Mg2Cd3Zn3S8 (#6), Mg-site Be (Be_Mg) (site 2 of 2), 1 in 4
functional: SevenNet-l3i5+D3(BJ) (machine-learned potential)
substitution energy: 1.11 eV